triclinic InGaB₂As₄ [P1] (lattice fixed to that of InGaB₂P₄) was studied in HSE, where its computed lowest direct bandgap equals 0.864 eV.